{"compound": "RhLaGe₃", "space_group": "I4mm", "method": "optB88-vdW", "remark": "doubtful: it includes the strain energy of another functional's geometry", "enthalpy of formation [eV atom⁻¹]": -0.70}
{"compound": "C15 LaNi2", "space_group": "Fd-3m", "system": "Pt substituting for Ni, 1 in 16", "method": "rev-vdW-DF2", "remark": "doubtful: it includes the strain energy of another functional's geometry", "substitution energy E_sub [eV]": -1.29}
{"compound": "copper chromium diselenide (11-20)", "space_group": "R3m", "system": "3.7 Å thick film", "method": "vdW-DF2", "remark": "doubtful: it includes the strain energy of another functional's geometry", "γ_surf [J/m²]": 0.29}
{"compound": "Sn₂CuAuNi₄", "space_group": "R-3m", "system": "Al atom occupying a Sn lattice site, 1 of 8 replaced", "method": "DFT (PBEsol)", "N(E) within ~0.4 eV of EF [states/eV per atom]": 0.549}
{"compound": "Mo4S6SeTe", "space_group": "Pm", "system": "Bi substituting for S (site 5 of 6), 1 in 12", "method": "DFT-LDA", "remark": "doubtful: it includes the strain energy of another functional's geometry", "substitution energy E_sub [eV]": 2.58}
{"compound": "InCuF₄", "space_group": "C2/m", "method": "PET-MAD-S 1.6 (machine-learned potential)", "atomic volume [A^3/atom]": 14.1}
{"compound": "Ti4CN3", "space_group": "P4/mmm", "system": "S substituting for N (site 2 of 2), 1 in 12", "method": "DFT (PBE)", "N(E) within ~0.4 eV of EF [states/eV per atom]": 0.369}
{"compound": "Bi₂GaIn (0 0 1)", "space_group": "P-4m2", "system": "4.8 Å thick film", "method": "MACE-MPA-0 (machine-learned potential)", "γ_surf [J/m²]": 0.14}